Simulation summary

At the PET-OMat-S (machine-learned potential) level, Mg6S5Te (#156) shows a cell volume per atom of 24.7 Å3/atom.
At the PBEsol level, HfCo2Si (P4/mmm) shows a cell volume per atom of 12.5 Å3/atom.
According to EAM (force field), NiCu (P-6m2) has a cell volume per atom of 11.5 Å3/atom.
According to PBE, Sc2GeHfO7 (#8) ((001) in-plane biaxial strain of +2%) has a cell volume per atom of 14.1 Å3/atom.